Computed values

LAK on r2SCAN geometries run on amorphous InGaZnO4, O atom (bonded to 2 In, 1 Ga and 1 Zn; 2.79 Å from the defect) at interstitial H (charge +1; as a hydroxyl; nearest metals Zn at 2.2 Å, Zn at 2.4 Å, Zn at 2.7 Å, In at 2.7 Å and In at 2.9 Å) (remark: such values missed their lab check; a learned potential made the glass) finished: ¹⁷O NMR quadrupolar coupling parameter C_Q = -3.30 MHz
HSE06 on r2SCAN geometries run on a-InGaZnO (In:Ga:Zn = 2:1:1), O atom (bonded to 2 In and 1 Zn; 3.16 Å from the defect) at interstitial H (charge -1; as a hydroxyl; nearest metals In at 2.5 Å, Zn at 2.5 Å, In at 2.6 Å, In at 2.6 Å and Zn at 2.7 Å) (remark: such values missed their lab check; a learned potential made the glass; metals trap two of the electrons, and in HSE06 such forms are almost never as stable as charge +1) finished: ¹⁷O NMR quadrupolar coupling parameter C_Q = 4.17 MHz